Simulation summary

pristine Mo(110) against hydroxylated m-ZrO<sub>2</sub>(-111) carrying 4.5 μ-OH per nm², initial uptake of MoCl5 after the inhibitor acetylacetone (enol) (100 Pa; a full layer wherever it stays), precursor at 10 Pa by transition-state theory on r2SCAN+rVV10 (no better than guessing on published processes) (remark: this method missed its lab check on sticking probabilities; first steps on ideal surfaces, not a film's selectivity; the limits are for a further step that takes 1 s or no time; this approach missed its lab check on selectivity; uptake on Mo(110) is rough; uptake on ZrO2 may be too high) → lower limit of log10 of the uptake-rate ratio Mo(110)/ZrO<sub>2</sub> at 250 °C 6.8, lower limit of log10 of the uptake-rate ratio Mo(110)/ZrO<sub>2</sub> at 400 °C -0.2, lower limit of log10 of the uptake-rate ratio Mo(110)/ZrO<sub>2</sub> at 550 °C -2.7, upper estimate of log10 of the uptake rate on Mo(110) relative to ZrO<sub>2</sub> at 250 °C 16.6, upper estimate of log10 of the uptake rate on Mo(110) relative to ZrO<sub>2</sub> at 400 °C 13.9, upper estimate of log10 of the uptake rate on Mo(110) relative to ZrO<sub>2</sub> at 550 °C 11.5